Simulation summary

According to r2SCAN's harmonic phonons, rhombohedral yttrium triiodide (YI3) (R-3) has a zero-point renormalization of the band gap at fixed lattice parameters (r2SCAN phonons) of -142 meV and a fixed-cell band-gap renormalisation at room temperature using r2SCAN phonons of -355 meV.